Calculated properties

Zn10Ni3O16 (C2/m); a fit to the RPA's screening (on r2SCAN's bands); inverse screening radius: 1.38 Å⁻¹
ZnBe2Se3 (P3m1); a fit to the RPA's screening (on r2SCAN's bands); inverse screening radius: 1.26 Å⁻¹
KZnAs (P63/mmc); a fit to the RPA's screening (on r2SCAN's bands); inverse screening radius: 1.14 Å⁻¹
Li3TaTe4 (P-43m); a fit to the RPA's screening (on r2SCAN's bands); inverse screening radius: 1.09 Å⁻¹
CuBSeS (I212121); a fit to the RPA's screening (on r2SCAN's bands); inverse screening radius: 1.35 Å⁻¹
CaPb4Te5 (C2/m); a fit to the RPA's screening (on r2SCAN's bands); inverse screening radius: 1.14 Å⁻¹
K6MgCl8 (Cmce); a fit to the RPA's screening (on r2SCAN's bands); inverse screening radius: 1.26 Å⁻¹
Lu2ZnS4 (Fd-3m); a fit to the RPA's screening (on r2SCAN's bands); inverse screening radius: 1.30 Å⁻¹
Be7GeN6 (C222); a fit to the RPA's screening (on r2SCAN's bands); inverse screening radius: 1.48 Å⁻¹
RbAlTe2 (I4/mcm); a fit to the RPA's screening (on r2SCAN's bands); inverse screening radius: 1.15 Å⁻¹
BeHfN2 (P3m1); a fit to the RPA's screening (on r2SCAN's bands); inverse screening radius: 1.46 Å⁻¹
HfSnO4 (P2/c); a fit to the RPA's screening (on r2SCAN's bands); inverse screening radius: 1.46 Å⁻¹
Sr(NH3)2Te (C2/c); a fit to the RPA's screening (on r2SCAN's bands); inverse screening radius: 1.17 Å⁻¹
BaTeF6 (P21); a fit to the RPA's screening (on r2SCAN's bands); inverse screening radius: 1.39 Å⁻¹
CaMg2AsP (P3m1); a fit to the RPA's screening (on r2SCAN's bands); inverse screening radius: 1.18 Å⁻¹
LiMgAlF6 (P312); a fit to the RPA's screening (on r2SCAN's bands); inverse screening radius: 1.54 Å⁻¹